Simulation summary

At the HSE06+D3 level, La₄HF₃Cl₈ in Imm2, #44 shows a mean distance from F to its 3 nearest neighbours of 2.392 Å.